Calculated properties

LAK on r2SCAN geometries gives an O atom (bonded to 1 In and 2 Ga at 1.83 to 2.12 Å) in reduced-density amorphous InGaZnO<sub>4</sub> (ρ = 5.53 g cm⁻³) (quenched structure 5, no defects) (remark: such values missed their lab check; a learned potential made the glass) an electric quadrupole coupling constant C_Q of the O-17 nucleus of 2.78 MHz.